{"compound": "Ti2AlC", "space_group": "P63/mmc", "system": "migration of the He interstitial, highest TS for 2D diffusion in the (001) plane, He coordination: 1 Ti + 2 Al", "method": "r²SCAN", "remark": "rough, from a coarse k-mesh", "defect relaxation volume [Å3]": 3.1}
{"compound": "m-HfO2", "system": "substitutional Al on the Hf site next to substitutional Sn on the Hf site, lowest-energy configuration for each charge state", "method": "r²SCAN", "remark": "not checked against measurements", "Ω_rel for q = -1 with EF at the valence-band maximum [Å3]": -2.3, "defect relaxation volume in charge state -1 at EF = E_CBM [Å3]": -3.1, "dΔE_f/dε for (001) in-plane biaxial strain (positive in tension), q = -1, εF = 0 at the VBM [meV/%]": 183, "∂E_form/∂ε for [100] uniaxial loading with free lateral relaxation, tensile strain positive, charge -1, Fermi energy at the VBM [meV/%]": -18}
{"compound": "β-Ga2O3", "system": "substitutional Be on the Ga site next to substitutional C on the O site, lowest-energy configuration for each charge state", "method": "r²SCAN", "remark": "not checked against measurements", "Ω_rel for q = +1 with EF at the valence-band maximum [Å3]": 3.6, "defect relaxation volume in charge state +1 at EF = E_CBM [Å3]": 10.8, "dΔE_f/dε for (001) in-plane biaxial strain (positive in tension), q = +1, εF = 0 at the VBM [meV/%]": -23, "∂E_form/∂ε for [100] uniaxial loading with free lateral relaxation, tensile strain positive, charge +1, Fermi energy at the VBM [meV/%]": 0}
{"compound": "HfZrO4", "space_group": "Pc", "system": "substitutional F on the O site next to substitutional Ti on the Hf site, ordered alloy, ground-state structure in each charge state", "method": "HSE06", "remark": "not checked against measurements", "V_rel (q = 0) [Å3]": -1.0}